Calculations on Cu7Cd4As (Pnnm) with DFT-r2SCAN yield a permittivity at 633 nm (ε1) of -12 and a permittivity at 633 nm (ε2) of 22.
Calculations on ordered Ba0.5Ca0.5InSn (P-3m1) with DFT-r2SCAN yield a permittivity at 633 nm (ε1) of 8.4 and a permittivity at 633 nm (ε2) of 14.
Calculations on Sc6In2C (Fm-3m) with DFT-r2SCAN yield a permittivity at 633 nm (ε1) of -1.8 and a permittivity at 633 nm (ε2) of 17.
Calculations on La3MgPt8 (R3m) with DFT-r2SCAN yield a permittivity at 633 nm (ε1) of 2.6 and a permittivity at 633 nm (ε2) of 20.
With DFT-r2SCAN, we obtain for Rh4Cu5 (I4/mmm) a permittivity at 633 nm (ε1) of -16 and a permittivity at 633 nm (ε2) of 26.
Calculations on Ti3Rh2IrGa3 (P-62m) with DFT-r2SCAN yield a permittivity at 633 nm (ε1) of 16 and a permittivity at 633 nm (ε2) of 29.
Calculations on Ti3Ru4Al (Pmmm) with DFT-r2SCAN yield a permittivity at 633 nm (ε1) of 22 and a permittivity at 633 nm (ε2) of 32.
Calculations on CaAgBi (Pnma) with r²SCAN+rVV10 yield a permittivity at 633 nm (ε1) of 20 and a permittivity at 633 nm (ε2) of 14.
With r²SCAN+rVV10, we obtain for SrGaBi (Pnma) a permittivity at 633 nm (ε1) of 9.6 and a permittivity at 633 nm (ε2) of 18.
With DFT-r2SCAN, we obtain for La2MgIr2 (P4/mbm) a permittivity at 633 nm (ε1) of 0.47 and a permittivity at 633 nm (ε2) of 28.
With DFT-r2SCAN, we obtain for Ba2Au3ZnGe4 (P-4m2) a permittivity at 633 nm (ε1) of -2.1 and a permittivity at 633 nm (ε2) of 12.
With DFT-r2SCAN, we obtain for CaPd2Ag (P4/mmm) a permittivity at 633 nm (ε1) of -2.1 and a permittivity at 633 nm (ε2) of 15.
Calculations on β-protactinium trihydride with DFT-r2SCAN yield a permittivity at 633 nm (ε1) of 1.0 and a permittivity at 633 nm (ε2) of 7.2.
Calculations on BaNi5Ge3 (Cmcm) with DFT-r2SCAN yield a permittivity at 633 nm (ε1) of -5.9 and a permittivity at 633 nm (ε2) of 16.
With DFT-r2SCAN, we obtain for CaMgGa2Al2 (P-3m1) a permittivity at 633 nm (ε1) of -6.8 and a permittivity at 633 nm (ε2) of 27.
Calculations on Sc3RhSi3 (C2/m) with DFT-r2SCAN yield a permittivity at 633 nm (ε1) of 4.7 and a permittivity at 633 nm (ε2) of 14.